Simulation summary

(010)-oriented CdO6Sr2Te surface in C2/m, 11.5 Å film / PBEsol / electron affinity χ 4.78 eV
(10-11)-oriented MgN2Zn2 surface in P-3m1, 5.1 Å film / r²SCAN / surface energy 1.10 J m⁻²
Pt3Sn4 in C2/m, (110) surface, 8.0 Å film / PBEsol / surface energy 1.14 J m⁻²
As2S2Ti7 in Imm2, point defect Cl_S, 1 in 6 / MACE-MPA-0 (machine-learned potential) / substitutional energy 2.28 eV
CO3Sr in Imm2, point defect V_O[0] (4-fold site), 30-atom cell, from the pure elements / PBEsol / energy of formation 4.74 eV
TaMo3Se7Te in P1, Sb substituting for Se (site 1 of 7), 1 in 14 / PET-MAD-S 1.6 (machine-learned potential) (remark: doubtful: it includes the strain energy of another functional's geometry) / substitutional energy 1.66 eV
V3Se3S in Cm / r²SCAN (remark: doubtful: the cells may be in different spin or electronic states, so their differences needn't come from the stated change) / magnetic moment 1.00 μ_B/atom
SrPbHf2O6 in Amm2, Se substituting for O (site 4 of 4), 1 in 18 / HSE06 / unit-cell parameter a 4.098 angstrom / lattice parameter b 8.763 angstrom / c 8.221 angstrom / average distance from the impurity site to the 2 nearest atoms 2.569 angstrom / volume change per atom 5.348 %
Al5CoFe4 in P4/mmm, point defect V_Al[0] (site 2 of 3), 40-atom cell, from the pure elements / SOGGA (remark: doubtful: it includes the strain energy of another functional's geometry) / energy of formation 4.07 eV
Al4Ca2InPt3 in P-4m2, point defect Y_Ca, 25% Y / r2SCAN+SOC / DOS within ~0.4 eV of E_F 0.462 states/eV per atom
CdS3SeTeZn4 in C2 / r²SCAN / calculated density 4.902 g/cc / mean nearest-neighbour (NN) spacing 2.413 angstrom / unit-cell parameter a 5.675 angstrom / lattice parameter b 28.48 angstrom / c 5.673 angstrom / angle β between the conventional lattice vectors a and c 90.52 degrees
(001)-oriented CaO2Zn surface in Pnma, 5.3 Å film / HISS / ionization potential 7.14 eV
Rh3Zn2Zr in P-3m1, substitutional vanadium impurity at the Zr site, 1 in 6 / HSE12s / DOS within ~0.4 eV of E_F 0.296 states/eV per atom
In2SSe2, point defect As_Se (site 1 of 2) in a sheet, 1 in 8 / r²SCAN (remark: doubtful) / electron affinity χ 5.14 eV
Pt2In3 in P-3m1, Pd substituting for In (6-fold site), 1 in 18 / PET-OMat-S (machine-learned potential) / substitutional energy 0.10 eV
δ-WN in P-6m2, F substituting for N, 25% F / r²SCAN / DOS within ~0.4 eV of E_F 0.413 states/eV per atom
ZrCo2Ni4 in I4/mmm, (101) surface, 3.7 Å film / AM05 / DOS within ~0.2 eV of E_F 1.267 states/eV per atom / spin polarization near E_F -64.96 % / largest atomic spin magnetic moment 1.608 Bohr magnetons
ZnWO4 in P2/c, Sc substituting for Zn, 1 in 4 / N12 / net magnetic moment of the simulation cell (spin only) 0.984 Bohr magnetons / largest atomic spin magnetic moment 0.442 Bohr magnetons
(10-11)-oriented CoFe2Ni2 surface in R-3m, 8.5 Å film / PBEsol / magnetic moment 1.64 μ_B/atom
As4Bi3SbSe4 in Cm / HSE06+D3(BJ) / calculated electronic band gap 0.00 eV
B2Nb3 in P4/mbm, point defect Au_Nb (6-fold site), 1 in 18 / vdW-DF3-opt2 / DOS within ~0.4 eV of E_F 0.385 states/eV per atom
(110)-oriented AlCoRuTi surface in F-43m, 10.4 Å film / r²SCAN / surface energy 2.78 J m⁻²
BC4CuN4 in P-43m, point defect Sb_C, 1 in 16 / r²SCAN / ⟨d_NN⟩ at the dopant site 1.821 angstrom / volume change per atom 5.552 %
Au3LiNa2 in P63/mmc / optB88-vdW / DOS within ~0.4 eV of E_F 0.247 states/eV per atom
(100)-oriented MgSe3Zn2 surface in I-4m2, 6.1 Å film / r²SCAN / surface energy 0.49 J m⁻²
Na3Ca3AlP4 in P63mc, neutral P interstitial, 44-atom cell, from the pure elements / r2SCAN+rVV10 (remark: doubtful: it includes the strain energy of another functional's geometry) / energy of formation 1.12 eV
Bi5Ca2In in I4/mmm, point defect In_i[0], 32-atom cell, from the pure elements / AM05 (remark: doubtful: it includes the strain energy of another functional's geometry) / energy of formation 1.14 eV
TaCo4Al3 in I4/mmm, (100) surface, 4.1 Å film / r2SCAN+rVV10 / DOS within ~0.2 eV of E_F 0.519 states/eV per atom / spin polarization near E_F -36.28 % / largest atomic spin magnetic moment 1.166 Bohr magnetons
B2Pt3 in R-3c / HSE06 / V/N 12.1 Å³/atom
Al2IrSc, (001) thin film, about 14 Å thick (on the ordered crystal's own axes), with Ga for the outermost Al / r²SCAN / DOS within ~0.2 eV of E_F 0.508 states/eV per atom
(010)-oriented AlAs2In2Sb surface in Cm, 10.8 Å film / HSE06 / calculated direct gap E_g,dir 1.565 eV
AsCoSc2 in Amm2 / r²SCAN / V/N 17.3 Å³/atom